Calculated properties

* Si [Fd-3m], Ga on Si's site at the Frank partial of interstitial type, Burgers vector 1/3⟨111⟩, line along ⟨110⟩, fault plane (111), core structure: 5/7 ring, with every atom fourfold, one defect per 15.4 Å of line: HSE06 on r²SCAN geometries (remark: the same calculation in r2SCAN missed its lab check) binding energy to the dislocation (positive if they attract, Fermi level 0.19 eV above the valence band) 1.06 eV, binding energy to the dislocation (positive if they attract, Fermi level 0.8 eV above the valence band) 0.53 eV
* hexagonal gallium(III) nitride [P6_3mc, No. 186], substitutional In on the Ga site at a pure-edge threading dislocation (b = a), Burgers vector 1/3⟨11-20⟩, line along [0001], glide plane (1-100), core structure: 5/7 ring, one defect per 10.4 Å of line: HSE06 on r²SCAN geometries (remark: the same calculation in r2SCAN missed its lab check in Si; the core itself may hold these carriers) binding energy to the dislocation (positive if they attract, Fermi level 1.6 eV above the valence band) 0.95 eV, binding energy to the dislocation (positive if they attract, Fermi level 2.8 eV above the valence band) 1.16 eV
* cubic gallium(III) arsenide [F-43m, No. 216], Ga-site Mg at the Ga core of the 90° Lomer dislocation, Burgers vector 1/2⟨110⟩, line along ⟨110⟩, glide plane (001), core structure: 5/7 ring, one defect per 16.0 Å of line: r²SCAN (remark: this method missed its lab check in Si; the clean dislocation would itself be charged; includes the potential of a charged line, which depends on the cell; the crystal between the cell's cores is strongly sheared) binding energy to the dislocation (positive if they attract, charge -1) 0.41 eV
* cubic molybdenum [Im-3m, No. 229], Zn solute substituting for Mo at the 71° mixed dislocation with Burgers vector 1/2⟨111⟩, Burgers vector 1/2⟨111⟩, line along ⟨111⟩, glide plane (110), one defect per 8.1 Å of line: RPBE on PBEsol geometries (remark: the same calculation in r2SCAN missed its lab check in other metals) binding energy to the dislocation (positive if they attract) 0.61 eV
* SiC [P63mc], Ti on Si's site at the Si core of the basal 90° Shockley partial, 4H polytype, Burgers vector 1/3⟨1-100⟩, line along ⟨11-20⟩, glide plane (0001), core structure: glide set, with the double-period reconstruction, one defect per 12.3 Å of line: dielectric-dependent r²SCAN hybrid on r²SCAN geometries (remark: the same calculation in r2SCAN missed its lab check in Si) binding energy to the dislocation (positive if they attract, charge 0) 0.89 eV
* Ru [P63/mmc], Y on Ru's site at the prismatic ⟨a⟩ edge dislocation, Burgers vector 1/3⟨11-20⟩, line along [0001], glide plane (1-100), one defect per 8.5 Å of line: RPBE on PBEsol geometries (remark: the same calculation in r2SCAN missed its lab check in other metals) binding energy to the dislocation (positive if they attract) 3.39 eV